Formula  Space group  Theory  Remark  Fr3Bi–Fr3Sb mixing energy (Fm-3m endmembers as reference) [meV/atom]
Fr9BiSb2  Immm  optB88-vdW  doubtful: it includes the strain energy of another functional's geometry  0.231
Fr9Bi2Sb  Immm  DFT-HSE06  -  0.212